Computed values

Crystal & Case & Functional & Remark & Adsorption energy before reaction (negative if bound) [eV] & Reaction energy (from the separated reactants to the separated products) [eV] & Reaction energy (from the separated reactants to the adsorbed products, before desorption) [eV] & Desorption energy of the gaseous product [eV] \\
\hline
α-cristobalite SiO2(101) with 4.9 single silanols per nm² & reaction O-Co(C5H5)* + H2O2 → O-Co(OOH)* + CpH (co-reactant's ligand exchange; following O-H* + CoCp2 → O-Co(C5H5)* + CpH; the grafted Co is bonded to one O and one OH of the surface), 1.63 nm² cell & rev-vdW-DF2//r²SCAN+rVV10 & not checked against measurements; the reference surface isn't in its lowest form; the reference surface relaxed to a lower form; the surface rearranged as it relaxed & -1.45 & 0.32 & -0.72 & 1.04 \\